Computed values

crystal; case; functional; remark; result
[NiF2(H2O)4]+ (solvent: water); octahedral, one unpaired electron; B3LYP-D4/C-PCM with 12 explicit outer waters; -; "average Ni–F bond length 1.823 Å; mean Ni–O(water) bond distance 2.008 Å; number of hydrogen bonds accepted from the solute by outer-shell water molecules 7; count of accepted hydrogen bonds from outer-sphere water 2"
gaseous CuCl(thf); name: chloro(tetrahydrofuran)copper; ωB97M-V//ωB97X-D3(BJ); "not checked against measurements; the double hybrid and the other functionals disagree"; "vertical ionisation energy (VIE) 8.70 eV; first adiabatic ionization energy 8.47 eV"
single O2 molecule on a suspended graphene membrane with a nanopore left by one missing six-membered ring and 6 nitrogen atoms replacing the rim carbons; -; HSE06-D3(BJ) on r2SCAN+rVV10 geometries; r2SCAN+rVV10 missed its lab check on the few such cases measured; adsorption energy at the physisorption minimum (negative for binding) -0.119 eV
surface-fluorinated α-Al2O3(0001), 15.3 F nm⁻²; reaction AlI* + F* + SiI4(g) → AlI2* + SiFI3(g) at a top Al atom (originally bonded to 3 O and 3 F), surface area of 1.37 nm² per cell; rev-vdW-DF2//r2SCAN+rVV10; not checked against measurements; reaction energy of the ligand's uptake 1.11 eV